Compound  Space group  Method  Bulk modulus K [GPa]
monoclinic La4Se3SCl4  Pm, #6  SevenNet-l3i5 (machine-learned potential)  59
orthorhombic Hf3InN  Cmcm, #63  PET-OMAD-S (machine-learned potential)  138
monoclinic TaNbPt2  C2/m, #12  PET-OMAD-S (machine-learned potential)  240
monoclinic AgBa2Br5  C2/c, #15  GGA-PBEsol  29
CsGeSbI6  P312  SevenNet-0 (machine-learned potential)  7
cubic MgLu3C  Pm-3m, #221  r2SCAN meta-GGA  80
Mg2ZrIn  P4/mmm  HSE06 hybrid DFT  71
tetragonal Ti3Ta3C4N2  P4mm, #99  PET-OMAD-S (machine-learned potential)  281